{"formula": "non-crystalline Ga-Zn oxide of metal composition Ga:Zn = 1:5", "case": "O atom (bonded to 4 Zn; 2.59 Å from the defect) at an O vacancy holding one H (charge -1; as H on metal; the missing O was bonded to 2 Ga and 1 Zn; nearest metals Ga at 1.4 Å, Ga at 1.6 Å, Zn at 1.7 Å, Zn at 3.2 Å and Zn at 3.3 Å)", "xc": "HSE06 on r²SCAN geometries", "remark": "such values missed their lab check; a learned potential made the glass; it may ionize in a larger cell; metals trap two of the electrons, and in HSE06 such forms are almost never as stable as charge +1", "C_Q(¹⁷O) [MHz]": -2.23}
{"formula": "amorphous Si4O5N2 network", "case": "reaction Si-N + HCl → Si-Cl + H-N of one molecule with one Si-N bond, one representative 1.73 Å bond, attacked Si coordinated by 2 O and 2 N, leaving N by 3 Si at 123° and 125° to that bond", "xc": "PBE0-D3(BJ) on r²SCAN+rVV10 geometries", "remark": "not checked against measurements; a learned potential made the glass", "initial-state energy (molecule next to the bond) referenced to the free gas and the bare glass [eV]": 0.39}
{"formula": "amorphous oxide with a metal composition of In:Ga:Zn = 4:1:1", "case": "O atom (of a hydroxyl; neighbours In at 2.16 Å (which has 6 O), In at 2.23 Å (5 O), In at 2.51 Å (6 O); H at 0.988 Å; 0.99 Å from the defect) at interstitial H (charge +1; as a hydroxyl; nearest metals Ga at 2.6 Å, In at 2.6 Å, In at 2.8 Å, In at 3.0 Å and In at 3.3 Å)", "xc": "r²SCAN", "remark": "such values missed their lab check; a learned potential made the glass; the structure isn't a minimum in HSE06; includes a lasting rearrangement of the glass; the sign means little, as η is near 1", "C_Q(¹⁷O) [MHz]": -4.89, "electric field gradient asymmetry parameter": 0.87}
{"formula": "cubic Y2O3", "sg": "Ia-3, #206", "case": "Ti dopant on an Y site, 6-fold O-coordinated Y site, mean distance 2.28 Å, total magnetic moment 0 μB for q = +1 and 1 μB for q = 0", "xc": "r²SCAN", "remark": "such energies were too low in their lab check", "vertical optical emission energy, conduction band to defect, charge +1 before capture [eV]": 0.32, "E_opt (vertical), electron photoionization to the conduction band from charge 0 [eV]": 2.54}
{"formula": "C interstitial near the Al2O3/4H-SiC(0001) interface", "case": "1.1 Å into the amorphous Al2O3 from interface 1, the Si face, (0001), of 4H-SiC against Al2O3, bonded to 1 Al + 2 O at charge +2, bonded to 3 Al + 1 O at charge -2, Fermi level at the VBM of 4H-SiC, against graphite", "xc": "HSE", "remark": "one site in one model; includes a wider rearrangement of the stack; the defect moves or rebonds away from this site; not converged with the cell's size; its depth differs with its charge; not checked against measurements", "E_form(q = -2) [eV]": 8.62}
{"formula": "amorphous oxide with a metal composition of In:Ga:Zn = 4:2:3", "case": "O vacancy holding one H (charge 0; as H on metal; the missing O was bonded to 3 In; nearest metals In at 2.1 Å, In at 2.2 Å, In at 2.3 Å, Ga at 3.0 Å and Zn at 3.4 Å)", "xc": "r²SCAN", "remark": "not checked against measurements; a learned potential made the glass; it may ionize in a larger cell; this form is never the stable one in HSE06", "In, Ga and H hyperfine-induced ESR width (SD of the full spectrum about its centre) [mT]": 577.3, "residual In, Ga and H hyperfine-induced ESR width without the dominant nucleus (SD of the full spectrum about its centre) [mT]": 28.8, "spin delocalization (participation ratio, fraction of the ~170-atom cell)": 0.044}
{"formula": "orthorhombic molybdenum carbide Mo2C", "sg": "Pbcn, #60", "case": "vacancy-mediated migration of Au, on the Mo site, paired with a V_Mo, axes a < c < b", "xc": "r²SCAN", "remark": "not checked against measurements", "solute–vacancy binding enthalpy at 0 K (positive when the pair is bound) [eV]": 0.57}
{"formula": "N migration along the Σ5 (210)[001] symmetric tilt grain boundary in fcc Cu", "xc": "GGA-PBEsol", "remark": "the same calculation in r2SCAN missed its lab check", "Q along [001] (formation + migration) [eV]": 0.44, "Q along [1-20] (formation + migration) [eV]": 0.67, "activation energy difference relative to bulk diffusion, along the easiest direction [eV]": -0.64, "activation energy in the easiest direction minus the bulk value, plus the segregation energy [eV]": -1.39}
{"formula": "α-cristobalite SiO2(101) with a single-silanol density of 4.9 nm⁻²", "case": "band of the skeletal bend at C bonded to O and Ru (mixed with the skeletal bend at Ru bonded to seven C and O; the 3rd highest in wavenumber of 3 such; one mode per cell) at the reacting site before the step O-Ru(C5H5)(CO)2* + H2O → O-Ru(OH)(CO)2* + CpH (earlier: RuCpEt(CO)2 binds at O-H and loses Et as C2H6), slab model with a cell area of 1.6 nm²", "xc": "r²SCAN+rVV10", "contribution of the assigned motion to the band [%]": 59}
{"formula": "amorphous Ga-Zn oxide (Ga:Zn = 1:2)", "case": "O atom (bonded to 2 Ga and 1 Zn; 3.34 Å from the defect) at interstitial H (charge -1; as a hydroxyl; nearest metals Ga at 2.5 Å, Zn at 2.6 Å, Ga at 2.7 Å, Zn at 2.7 Å and Zn at 2.7 Å)", "xc": "r²SCAN", "remark": "such values missed their lab check; a learned potential made the glass; metals trap two of the electrons, and in HSE06 such forms are almost never as stable as charge +1; the sign means little, as η is near 1", "C_Q(¹⁷O) [MHz]": 4.89, "electric field gradient asymmetry parameter": 0.93}
{"formula": "a free-standing (011) film of 8 cation layers cut from polar orthorhombic (Pca21) HfO2", "case": "polar axis c, with 4 H2O taken up on each face and 1 × (H⁺ taken off on the positive face and H⁺ added on the negative face) per 37 Å² cell", "xc": "one-shot HSE06 on r²SCAN+rVV10 orbitals and geometries", "remark": "this method missed its lab check; some molecules are loosely bound and turn easily; sensitive to the arrangement of H; the k-mesh can miss a band edge", "bulk-referenced ionization potential of the negatively polarized surface [eV]": 7.06}
{"formula": "wurtzite GaN", "sg": "P63mc, #186", "case": "complex formed by a Fe dopant on a Ga site and a P dopant on a N site, charge-state-specific ground-state geometry", "xc": "DD-r²SCAN", "remark": "not checked against measurements", "P_min (q = 0), lowest principal value of the elastic dipole tensor Pij (P > 0 for expansion) [eV]": 17.5, "middle principal value of the elastic dipole tensor Pij at q = 0 (positive = expands the crystal) [eV]": 20.0, "largest principal value of the elastic dipole tensor in charge state 0 (positive for lattice expansion) [eV]": 20.0}
{"formula": "SiC", "sg": "F-43m", "case": "Ni on Si's site at the Si core of the Lomer edge dislocation, Burgers vector 1/2⟨110⟩, line along ⟨110⟩, glide plane (001), core structure: 5/7 ring, one defect per 12.3 Å of line", "xc": "dielectric-dependent r²SCAN hybrid on r²SCAN geometries", "remark": "the same calculation in r2SCAN missed its lab check in Si; the crystal between the cell's cores is strongly sheared", "Eb to the dislocation (Eb > 0 attractive), EF at midgap, q_core = 0, q_bulk = -1 [eV]": 0.94}
{"formula": "initially clean Ag(111) after adsorption of 3.5 O atoms per nm²", "case": "in-plane supercell area: 0.86 nm2", "xc": "r²SCAN+rVV10", "remark": "from a provisional projection", "⟨ICOHP⟩ of intact Ag–Ag back bonds, before modification, surface Ag sites taking up 1 added O [eV]": -0.62, "bond-averaged ICOHP for intact back bonds from surface Ag with 1 added O to neighboring Ag, after modification [eV]": -0.56}
{"formula": "cubic ordered Ga0.75Al0.25P", "sg": "P-43m, #215", "case": "Bi dopant on an Al site, chemically ordered alloy, growth conditions giving the lowest formation energy, Δμ(Bi) = 0 eV, Δμ(Al) = -1.49 eV with respect to elemental Bi and Al", "xc": "r²SCAN with HSE06 band edges", "remark": "the defect may not keep this charge in a larger cell; not checked against measurements", "formation energy at the VBM for charge state -1 [eV]": 4.76}
{"formula": "tetragonal (P42/nmc) Hf0.75Zr0.25O2 with Y on 12.5% of the cation sites and compensating vacancies on 3.12% of the O sites", "case": "stress-free, one quasi-random Hf21Zr7Y4O62 cell", "xc": "r²SCAN", "remark": "the tetragonal cell has distorted in this method", "shortest pseudocubic lattice parameter [angstrom]": 5.119, "bpc (apc ≤ bpc ≤ cpc) [angstrom]": 5.120, "max(apc, bpc, cpc) [angstrom]": 5.156}
{"formula": "Pca2₁ ZrO2 with Ca on 6.25% and Ta on 12.5% of the cation sites", "case": "at zero stress, single quasirandom Zr26Ta4Ca2O64 supercell without domain walls, tensor axes: 1 long axis, 3 along P (P = 0 in fluorite)", "xc": "HSE", "remark": "not checked against measurements", "piezoelectric modulus d33 [pm/V]": -1.2, "piezoelectric modulus d31 [pm/V]": -6.5, "piezoelectric modulus d32 [pm/V]": -2.3, "piezoelectric modulus d15 [pm/V]": -3.8, "piezoelectric modulus d24 [pm/V]": 10.3, "d33,f with in-plane substrate clamping, along c [pm/V]": -3.46}
{"formula": "non-crystalline In-Zn oxide of metal composition In:Zn = 5:1", "case": "O atom (bonded to 2 In and 2 Zn; 2.52 Å from the defect) at an O vacancy with one H 3.4 Å away (charge -1; as H on metal; the missing O was bonded to 3 In and 1 Zn; the metals nearest to the vacant site are In at 1.7 Å, In at 2.0 Å, In at 2.4 Å, In at 2.5 Å and Zn at 3.7 Å)", "xc": "r²SCAN", "remark": "not checked against measurements; a learned potential made the glass; the structure isn't a minimum in HSE06; it may ionize in a larger cell; metals trap two of the electrons, and in HSE06 such forms are almost never as stable as charge +1; without the cell's charged background, about 0.2 eV higher per unit of positive charge; with the core hole its sign may differ", "initial-state O 1s core-level binding energy shift relative to the O average in the defect-free film [eV]": -0.55, "O 1s binding energy shift in the initial-state approximation, relative to the same atom without the defect [eV]": -0.15}
{"formula": "CH3CHOH adsorbed on Ir(111) with a precoverage of 2.9 CH2CHCH2 nm⁻²", "case": "periodic surface cell of 1.03 square nanometres", "xc": "rev-vdW-DF2", "shortest C–Ir bond length between adsorbate and surface [angstrom]": 2.10, "shortest O–Ir bond length between adsorbate and surface [angstrom]": 2.28, "d(C–H) in the adsorbate [angstrom]": 1.10, "C-C bond length of the adsorbed species [angstrom]": 1.51, "d(C–O) in the adsorbate [angstrom]": 1.49, "d(O–H) in the adsorbate [angstrom]": 0.99}
{"formula": "clean amorphous Al2O3 surface", "case": "C atom (in C2H5; bonded to 3 H and C) of reacted ZnEt2 (split into C2H5Zn (on O) and C2H5 (on Al)), adsorbate coverage of 0.90 per nm²", "xc": "r²SCAN on r²SCAN+rVV10 geometries", "remark": "one small patch, and a learned potential made the glass; other products may be lower", "ground-state q_Bader(C) [e]": -0.02, "Q_Bader of C (final state, incl. core-hole charge) [e]": -1.10, "screening electrons gained by the adsorbate with the core hole (Bader count, which overstates charge transfer)": 0.12}
{"formula": "(010) surface of β-Ga2O3, hydroxylated with 5.8 terminal and 5.8 bridging OH groups per nm², following adsorption of 2.9 HF per nm²", "case": "removal of one surface atom as H2O(g), in-plane supercell area: 1.37 nm2", "xc": "rev-vdW-DF2//r²SCAN+rVV10", "remark": "not checked against measurements; an upper bound; the starting surface has a lower form", "E_removal (easiest site found, any ligands from the surface) [eV]": 0.86}
{"formula": "amorphous oxide with a metal composition of In:Ga:Zn = 3:1:1", "case": "Zn atom (bonded to 4 O; to 5 O without the defect; 2.27 Å from the defect) at an O vacancy (charge +2; the missing O was bonded to 2 In, 1 Ga and 1 Zn; nearest metals Zn at 2.3 Å, In at 2.5 Å, In at 2.7 Å, Ga at 2.9 Å and In at 3.1 Å)", "xc": "HSE06 on r²SCAN geometries", "remark": "such values missed their lab check; a learned potential made the glass", "⁶⁷Zn quadrupolar coupling constant C_Q [MHz]": 18.9}
{"formula": "the gas-phase protolysis Ru(dmpd)2 + HI → Ru(dmpd)I + Hdmpd", "case": "Hdmpd: 2,4-dimethyl-1,3-pentadiene, dmpd: 2,4-dimethylpentadienyl", "xc": "ωB97M-V//ωB97X-D3(BJ)", "Eckart tunneling correction factor for the highest transition state at 100 °C": 1, "Eckart tunneling correction factor for the highest transition state at 200 °C": 1, "Eckart tunneling correction factor for the highest transition state at 300 °C": 1, "Eckart tunneling correction factor for the highest transition state at 400 °C": 1}
{"formula": "Sn at the Σ3 (112)[1-10] symmetric tilt grain boundary (coherent twin) in bcc W", "case": "substituting for W, 1.36 solute atoms per nm²", "xc": "r²SCAN", "shortest Sn-W contact [angstrom]": 2.75, "net atomic charge of the Sn solute from Bader analysis [e]": -0.07, "grain boundary expansion relative to the clean boundary, measured along the boundary normal [angstrom]": 0.03}